A neutral Al interstitial in In2GaAl3Sb6 [P-4m2] (24-atom cell, from the pure elements) was studied in r2SCAN meta-GGA, where its formation energy equals 2.5 eV.

A (110)-oriented film of LiNi$_2$Si (~10 Å thick, outermost Li replaced by Mg) was studied in GGA-PBEsol, where its mean distance to the nearest neighbour equals 2.347 Å, its height between the outermost atoms equals 9.171 Å and its distance from a replaced site to the nearest atom of the rest of the film equals 2.567 Å.

Within GGA-PBEsol, a neutral antimony-on-gold antisite in cubic AuInSb [F$\bar{4}$3m] (48-atom host supercell) is found to have a density of states within about 0.4 eV of the Fermi level of 0.487 states/eV per atom.

A neutral lanthanum-site vacancy in inverse perovskite La$_3$InO (40-atom host supercell) was studied in WC, where its density of states within about 0.4 eV of the Fermi level equals 0.728 states/eV per atom.

Within mBEEF, a (10$\bar{1}$0)-oriented film of CaZnPb (~12 Å thick) is found to have a work function of 4.2 eV.

Sb substituting for Si (5-fold site) in ZrNi2Si3 [C2/m] (1 in 24) was studied in HSE06 hybrid DFT, where its density of states within about 0.4 eV of the Fermi level equals 0.248 states/eV per atom.

Within GGA-PBEsol, an antimony dopant on an iron site in cubic FeIr$_3$ [Pm$\bar{3}$m] (substitution level 1/8) (remark: doubtful) is found to have a density of states within about 0.4 eV of the Fermi level of 1.114 states/eV per atom, a spin polarisation near the Fermi level of 8.91 %, a net spin moment of the cell of 2.556 μB and a largest spin moment on one atom of 2.405 μB.

Within r2SCAN+rVV10, the orthorhombic Ba$_2$CuO$_3$ (1 0 0) surface [Immm] (3.8 Å thick film) is found to have a surface energy of 0.9 J/m2.